DFT results

[r²SCAN] InAs (space group F-43m), in tension along [110], other stresses relaxed: interatomic distance of the most elongated In-As neighbor pair at 0% strain in tension = 2.646 Å, interatomic distance of the most elongated In-As neighbor pair at 1% strain in tension = 2.653 Å, interatomic distance of the most elongated In-As neighbor pair at 2.5% strain in tension = 2.664 Å, interatomic distance of the most elongated In-As neighbor pair at 5% strain in tension = 2.685 Å, interatomic distance of the most elongated In-As neighbor pair at 7.5% strain in tension = 2.709 Å, interatomic distance of the most elongated In-As neighbor pair at 10% strain in tension = 2.733 Å